Within HSE06, ordered Hf0.5Ti0.5Al3 (P4/mmm) is found to have a density of states N(E) averaged over approximately EF ± 0.2 eV of 0.504 states/eV per atom.

HfZrSe3Te (P3m1) was studied in MVS, where its density of states N(E) averaged over approximately EF ± 0.2 eV equals 0.089 states/eV per atom.

La2Ag2O5 (C2/m) (-4.5% biaxial strain in the (100) plane, other dimensions held) was studied in r²SCAN+D4, where its density of states N(E) averaged over approximately EF ± 0.2 eV equals 0.249 states/eV per atom, its strain energy Es equals 71.55 meV atom⁻¹ and its average in-plane stress (σxx + σyy)/2 (tensile > 0) equals -18.82 GPa.

Within HSEsol+SOC, La2TaNb3Co4 (C222) is found to have a density of states N(E) averaged over approximately EF ± 0.2 eV of 0.481 states/eV per atom.

Within r²SCAN-L, TaAuAl (P63/mmc) is found to have a density of states N(E) averaged over approximately EF ± 0.2 eV of 0.643 states/eV per atom.

Hf3ZrBi2P2 (P3m1) was studied in r²SCAN+SOC, where its density of states N(E) averaged over approximately EF ± 0.2 eV equals 0.221 states/eV per atom.

Within LDA (VWN), ordered Ta0.375Nb0.625 (P4/mmm) is found to have a density of states N(E) averaged over approximately EF ± 0.2 eV of 1.535 states/eV per atom.

TaV2SiC4 (P3m1) (+2% biaxial strain in the (10-10) plane, other dimensions held) was studied in r²SCAN, where its density of states N(E) averaged over approximately EF ± 0.2 eV equals 0.602 states/eV per atom, its strain energy Es equals 14.08 meV atom⁻¹ and its average in-plane stress (σxx + σyy)/2 (tensile > 0) equals 9.140 GPa.